First-principles data

Within r2SCAN meta-GGA, trigonal Ag1 Au2 Ca1 Ga2 (#164) is found to have a worst-axis resistivity scaling figure of merit ρ0 × λ of 17.2 ×10⁻¹⁶ Ω m².

tetragonal Bi5 La8 Se1 (#82) was studied in r²SCAN+rVV10, where its worst-axis resistivity scaling figure of merit ρ0 × λ equals 45.6 ×10⁻¹⁶ Ω m² and its spin polarization P of the electric current equals -11 %.

rhombohedral Cu2 La1 Sr1 (#160) was studied in r²SCAN+rVV10, where its worst-axis resistivity scaling figure of merit ρ0 × λ equals 38.7 ×10⁻¹⁶ Ω m².

Within r2SCAN meta-GGA, hexagonal Co1 Ga2 Hf6 (#189) is found to have a worst-axis resistivity scaling figure of merit ρ0 × λ of 24.9 ×10⁻¹⁶ Ω m² and a spin polarization P of the electric current of 8 %.

Within r2SCAN meta-GGA, orthorhombic Ga2 La1 Zn4 (#65) is found to have a worst-axis resistivity scaling figure of merit ρ0 × λ of 15.2 ×10⁻¹⁶ Ω m².

tetragonal Ga3 La1 Pd1 (#119) was studied in r2SCAN meta-GGA, where its worst-axis resistivity scaling figure of merit ρ0 × λ equals 16.2 ×10⁻¹⁶ Ω m².

Within r2SCAN meta-GGA, tetragonal Al1 Ba2 Cu3 Ge4 (#115) is found to have a worst-axis resistivity scaling figure of merit ρ0 × λ of 48.4 ×10⁻¹⁶ Ω m².

Within r2SCAN meta-GGA, tetragonal B2 Ta2 Ti1 (#127) is found to have a worst-axis resistivity scaling figure of merit ρ0 × λ of 11.7 ×10⁻¹⁶ Ω m².

Within r2SCAN meta-GGA, tetragonal Ga1 Mg1 Zr2 (#123) is found to have a worst-axis resistivity scaling figure of merit ρ0 × λ of 23.1 ×10⁻¹⁶ Ω m².

Y2Ni3AuSi4 (P-4m2) was studied in r2SCAN meta-GGA, where its worst-axis resistivity scaling figure of merit ρ0 × λ equals 21.4 ×10⁻¹⁶ Ω m².

orthorhombic Al3 Nb2 Zn3 (#47) was studied in r2SCAN meta-GGA, where its worst-axis resistivity scaling figure of merit ρ0 × λ equals 17.6 ×10⁻¹⁶ Ω m².

Within r2SCAN meta-GGA, tetragonal CrB is found to have a worst-axis resistivity scaling figure of merit ρ0 × λ of 14.2 ×10⁻¹⁶ Ω m².

Within r2SCAN meta-GGA, monoclinic S3 Ti8 (#12) is found to have a worst-axis resistivity scaling figure of merit ρ0 × λ of 72.0 ×10⁻¹⁶ Ω m² and a spin polarization P of the electric current of 1 %.

Within r2SCAN meta-GGA, orthorhombic Ni3 Si2 (#43) is found to have a worst-axis resistivity scaling figure of merit ρ0 × λ of 29.2 ×10⁻¹⁶ Ω m².

Within r2SCAN meta-GGA, Y6Pt2N (P21/c) is found to have a worst-axis resistivity scaling figure of merit ρ0 × λ of 35.3 ×10⁻¹⁶ Ω m².

Sr3Rh7Sn2 (R-3m) was studied in r2SCAN meta-GGA, where its worst-axis resistivity scaling figure of merit ρ0 × λ equals 22.3 ×10⁻¹⁶ Ω m².